Simulation summary

crystal & space group & system & theory & remark & net moment [μB per atom] \\
\hline
Co4Ga3Sn & R-3m & - & DFT (PBEsol) & - & 0.21 \\
Cr₂PdTe₆ & P3̄1m, no. 162 & at 4 GPa & DFT (r2SCAN) & - & 0.57 \\
Pt₂NiAgCo₈ & P2/m, no. 10 & - & optB88-vdW & - & 1.22 \\
CsYMnCl₆ & P312, no. 149 & - & DFT-LDA & - & 0.56 \\
CoRh & P4/nmm, no. 129 & - & hybrid DFT (HSE06) & - & 1.57 \\
Ta2Mo5Co & Pmmm & - & DFT (PBEsol) & - & 0.18 \\
CuV2O6 & P-1 & +2% uniaxial strain along [001] & DFT (r2SCAN) & - & 0.11 \\
RuCo₃NiAg₃ & P1, no. 1 & P1-ordered, unlike-pair fraction 47% & DFT (PBEsol) & - & 0.76 \\
AlB2-type CrB₂ & - & - & DFT (PBEsol) & - & 0.22 \\
CoRu & P-3m1 & on the lattice of CoFe & hybrid DFT (HSE06) & - & 1.74 \\
MnAc₂O₄ & I4/mmm, no. 139 & - & DFT (PBEsol) & - & 0.52 \\
Mn4Pt2CuAg & C222 & - & BEEF-vdW & - & 0.02 \\
CoNi₂Al & P4/mmm, no. 123 & in the CoNi₂Ga lattice & DFT (PBEsol) & - & 0.44 \\
RbMgCrCl6 & P312 & spins ferromagnetic & DFT (r2SCAN) & - & 0.33 \\
CdCo₇O₈ & P3m1, no. 156 & - & DFT (PBEsol) & not the ground state & 1.20 \\
CoCu3 & Pm-3m & spins tetrahedral & DFT (r2SCAN) & - & 0.00 \\
MnFe₄Al₃ & P4/mmm, no. 123 & uniaxial strain ∥ [001]: +2% & hybrid DFT (HSE06) & doubtful: the cell isn't fully relaxed & 1.89 \\
HoSH & P-6m2 & on the lattice of HoSeH & DFT-LDA & - & 1.32 \\
PuSe₂ & P4/nmm, no. 129 & +1.5% equibiaxial strain in (001) & DFT (r2SCAN) & - & 1.63 \\
C8H5NiS5 & P21 & at 6 GPa & PBEsol+SOC & - & 0.04 \\
BaNiSe2O8 & R-3 & - & PBEsol+SOC & - & 0.17 \\
K₂FeF₅ & P4/mmm, no. 123 & - & DFT (r2SCAN) & - & 0.00 \\
Co2CuAl & P4/mmm & - & DFT (r2SCAN) & - & 0.60 \\
SnReSSe₃ & Pm, no. 6 & - & r²SCAN+rVV10 & - & 0.27 \\
Ba2CoSeO6 & Fm-3m & - & DFT (PBEsol) & - & 0.32 \\
NaAu₃VTe₄ & P4̄3m, no. 215 & - & DFT (PBEsol) & - & 0.11 \\
Cs₃CrO₈ & I4̄2m, no. 121 & - & DFT (r2SCAN) & - & 0.08 \\
CrCu₅ & C2/m, no. 12 & - & PBEsol+SOC & - & 0.00 \\
MoCo₅Pt₆ & Immm, no. 71 & - & MS-B86bl & - & 0.83 \\
Mn₃Pt₅ & P2/m, no. 10 & (001) in-plane biaxial strain of +1%, no out-of-plane cell relaxation & DFT (r2SCAN) & - & 0.00 \\
C₁₂H₁₁Cl₃CoN₆ & P1̄, no. 2 & at 0.5 GPa & r²SCAN+D3(BJ) & - & 0.09 \\
Mn2CrGeS6 & R3 & +1.5% uniaxial strain along [0001] & SOGGA11 & - & 0.60 \\